According to r²SCAN, YRhGa₂ in Cmcm has a V/N of 18.1 Å3/atom.

At the r²SCAN+rVV10 level, Ba3Ge2Bi3 in C2/m shows an EFG Vzz (Ge) of -8.15 ×10²¹ V/m², an EFG asymmetry parameter η at the Ge site of 0.84, a magnitude of e²qQ/h at the Ge site of 38.6 MHz and a position of the highest-frequency peak in the germanium NQR spectrum of 6.06 MHz.

At the r²SCAN+rVV10 level, CsMnZr₆I₁₄ in Cmce shows a first-neighbor distance r(Mn–Zr) of 2.44 Å, a first-neighbor distance r(Zr–I) of 2.90 Å and a first-neighbor distance r(Cs–I) of 3.92 Å.

At the r²SCAN level, Li₄(O₂)₉ in P2₁/c shows a shear modulus μ of 4.2 GPa, a Young's modulus E of 11.2 GPa, a Poisson's ratio ν of 0.34, a crystal density of 1.68 g cm⁻³, a bulk modulus of 9.8 GPa and a universal elastic anisotropy (AU) of 6.4.

According to r²SCAN, CsPdAlF₆ in Pnma has a crystal density of 4.56 g cm⁻³.

According to r²SCAN+rVV10, BaAu2Bi2 in P21/m has a volume-specific absorption cross-section σ_abs/V of a small sphere in H₂O (400–700 nm) of 15 μm²/μm³ and a volume-specific absorption cross-section σ_abs/V of a small sphere in H₂O (700–1350 nm) of 6.0 μm²/μm³.

According to r²SCAN, Mg₂RhCu₃ in R3̄m has a reflectivity at 450 nm of 66 %, a reflectivity at 550 nm of 69 %, a reflectivity at 633 nm of 67 % and a reflectivity at 650 nm of 66 %.

According to r²SCAN, TlSr2Al2F11 in I4/mmm has a first-neighbor distance r(Al–F) of 1.79 Å, a first-neighbor distance r(Sr–F) of 2.62 Å and a first-neighbor distance r(Tl–F) of 2.92 Å.

At the r²SCAN level, Cs₂RbAgF₆ in Fm3̄m shows a hull distance of 0.0 meV/atom, a cohesive energy (E_coh) of 3.37 eV/atom and a crystal density of 4.57 g cm⁻³.

At the r²SCAN level, MgIn₆Bi in C2/m shows an ωp of 4.85 eV, a root mean square (RMS) electron velocity on the Fermi surface of 8.19 ×10⁵ m/s, a bulk resistivity × electron mean free path of 18.6 ×10⁻¹⁶ Ω m², a minimum plasma frequency of 3.63 eV, a maximum Drude plasma frequency of 5.89 eV and a ρλ along the most favorable axis of 13.5 ×10⁻¹⁶ Ω m².

According to r²SCAN, Zr2Ni3As3 in Pnma has a formation enthalpy of -0.86 eV/atom.

At the r²SCAN level, Hf2V4Ga3N3 in C2/c shows an average Bader volume of Hf of 13.5 Å3, an average Bader volume of V of 9.8 Å3, an average Bader volume of Ga of 18.5 Å3 and an average Bader volume of N of 10.4 Å3.

According to r²SCAN, Sr₂Ir₃PdSi₄ in P4̄m2 has a calculated VBM–CBM gap of 0.00 eV.

At the r²SCAN level, AuCu3-type PuPd3 in Pm-3m shows a real permittivity ε′ at 633 nm of 20 and an imaginary part of the relative permittivity at 633 nm of 9.3.

According to r²SCAN, Pd₆Pt₂Al in P4₂/mnm has a ⟨q_Bader⟩(Pd) of -0.12 e, a ⟨q_Bader⟩(Pt) of -0.65 e and a ⟨q_Bader⟩(Al) of 2.05 e.

At the r²SCAN level, Sr₂RhIrIn₄ in Amm2 shows a C11 of 101 GPa, a C12 of 75.6 GPa, a C13 of 33.1 GPa, a C22 of 97.8 GPa, a C23 of 37.1 GPa and a C33 of 67.6 GPa.